Calculated properties

crystal	space group	system	method	volume strain εV [%]
CoFeMnNi	I-4m2	pressurized to 12 GPa	PBEsol	-4.381
carbon dioxide (CO2)	R-3c	pressurized to 1 GPa	HSE06+D3	-9.760
SrRuO3	P63mc	at 5 GPa	r2SCAN	-5.862
Bi2O6Sr	P-31m	pressurized to 7.5 GPa	HSE06	-8.052
ordered InSb0.2As0.8	I4/mmm	pressurized to 0.5 GPa	r2SCAN	-0.772
CoIr6Ru	P4/mmm	pressurized to 2.5 GPa	r2SCAN	-0.683
Ru4RhNi	P3m1	at 2.5 GPa	r2SCAN	-0.803
Na2AgTlF6	R3	at 5 GPa	HSE06	-10.11
Mg2MnS8Sc3	R-3m	pressurized to 1 GPa	PBEsol	-1.288
CoHf2V3	R-3m	pressurized to 15 GPa	r2SCAN	-7.173
OCl2	I41/amd	at 0.5 GPa	HSE06+D3	-7.951
CrMoO6	P4/mmm	pressurized to 7.5 GPa	r2SCAN	-3.132
Ni5Cu7	P3m1	at 1.5 GPa	PBEsol	-0.771
potassium cyanide (KCN)	R3m	pressurized to 5 GPa	HSE06	-16.98
Pt2ZnGe2	P-3m1	at 2 GPa	r2SCAN	-1.391
CdH12TeO9	R3	at 1.5 GPa	HSE06	-4.962
AgAu3In3Pd2	P-62m	pressurized to 10 GPa	r2SCAN	-6.650
HfMo6P4	P-6m2	pressurized to 6 GPa	r2SCAN	-2.351
Ti2VMo2	R-3m	at 4 GPa	r2SCAN	-2.172
Co2Sb2Zr	P-3m1	pressurized to 6 GPa	r2SCAN	-4.298
Au3CuNi8	P-6m2	pressurized to 3 GPa	PBEsol	-1.488
C20H14F4O4	P-1	pressurized to 0.5 GPa	r2SCAN+D3(BJ)	-4.091
Hf3SSeTe4	P3m1	pressurized to 2 GPa	r2SCAN+D3(BJ)	-5.798
C22H14N2	P2_1/c	pressurized to 2 GPa	r2SCAN+D3(BJ)	-9.160
CS14	R-3m	at 1.5 GPa	HSE06+D3	-14.07
ScGe3BiTe6	R3m	at 4 GPa	r2SCAN+rVV10	-9.059
Co3Ni	P-6m2	pressurized to 8 GPa	PBEsol	-3.007
As4Ga4InP	R3m	pressurized to 4 GPa	HSE06	-4.846
Al5AsN3P	R3m	pressurized to 15 GPa	r2SCAN	-12.52
Cu2Se4SnSr	I-42m	pressurized to 6 GPa	r2SCAN	-11.74
AgLaO4Ti	P4/nmm	pressurized to 12 GPa	HSE06	-7.614
Ni5PdSe2Te6	R3m	pressurized to 1 GPa	r2SCAN	-1.120